Crystal; Space group; Theory; Result
Ra₂SrSe₃; P-3m1; HSE06; "calculated minimum direct band gap 3.22 eV; calculated E_g^SOC 2.80 eV; calculated lowest direct energy gap with spin–orbit effects 2.99 eV"
FrAtCl₂; R-3m; HSE06; "calculated minimum direct band gap 3.43 eV; calculated E_g^SOC 2.64 eV; calculated lowest direct energy gap with spin–orbit effects 2.95 eV"
C₁₃H₈N₄S₄; C2/c; HSE06; "calculated minimum direct band gap 3.23 eV; calculated E_g^SOC 3.20 eV"
CsRbNpBr₆; P-31c; r²SCAN+U; "calculated minimum direct band gap 2.01 eV; calculated E_g^SOC 1.91 eV"
Cs₂LiNpBr₆; Fm-3m; HSE06; calculated minimum direct band gap 3.71 eV
Ag₃SbSe₃; P2₁/c; HSE06; "calculated minimum direct band gap 1.92 eV; calculated E_g^SOC 1.76 eV; calculated lowest direct energy gap with spin–orbit effects 1.89 eV"
C₁₀H₁₅AuClOP; P-1; r²SCAN+rVV10; "calculated minimum direct band gap 3.93 eV; calculated E_g^SOC 3.80 eV"
C18H18Cl2O; P-1; HSE06; "calculated minimum direct band gap 5.14 eV; calculated E_g^SOC 5.11 eV"
KCoCl₃; P6₃/mmc; r²SCAN+U; calculated minimum direct band gap 2.95 eV
RbCdI₃·H₂O; Cc; HSE06; "calculated minimum direct band gap 3.63 eV; calculated E_g^SOC 3.29 eV; calculated lowest direct energy gap with spin–orbit effects 3.29 eV"
BaGa₂Te₄; Cccm; HSE06; "calculated minimum direct band gap 1.34 eV; calculated E_g^SOC 0.94 eV; calculated lowest direct energy gap with spin–orbit effects 1.26 eV"
C₁₀H₂₄CdCl₂N₄S₂; P-1; HSE06; "calculated minimum direct band gap 5.01 eV; calculated E_g^SOC 5.01 eV"
double perovskite LiSr₂ReO₆; Fm-3m; HSE06; "calculated minimum direct band gap 3.15 eV; calculated E_g^SOC 3.05 eV; calculated lowest direct energy gap with spin–orbit effects 3.13 eV"
La₄As₂O₄S₅; P1; r2SCAN; calculated minimum direct band gap 2.17 eV
C₁₂H₁₅NOS; P-1; HSE06; "calculated minimum direct band gap 3.32 eV; calculated E_g^SOC 3.27 eV"
Li4US4; C2/m; HSE06; calculated minimum direct band gap 2.57 eV
C₁₅H₁₅N₃O₃S; P-1; HSE06; "calculated minimum direct band gap 4.19 eV; calculated E_g^SOC 4.15 eV"
Na₃NpCl₆; R-3; HSE06; calculated minimum direct band gap 3.85 eV
TlHg2UCl6; Fm-3m; HSE06; calculated minimum direct band gap 1.85 eV
Mn₂PdO₆; P-31m; HSE06; calculated minimum direct band gap 3.41 eV
AlSnAsO₆; P-31c; HSE06; "calculated minimum direct band gap 3.77 eV; calculated E_g^SOC 3.73 eV; calculated lowest direct energy gap with spin–orbit effects 3.77 eV"
Rb₃YNb₂O₈; P-3m1; HSE06; "calculated minimum direct band gap 6.03 eV; calculated E_g^SOC 5.91 eV"
K₂Li₂HfS₄; C2/m; HSE06; "calculated minimum direct band gap 2.42 eV; calculated E_g^SOC 2.42 eV; calculated lowest direct energy gap with spin–orbit effects 2.42 eV"
NpPO₄; P2₁/c; HSE06; calculated minimum direct band gap 3.95 eV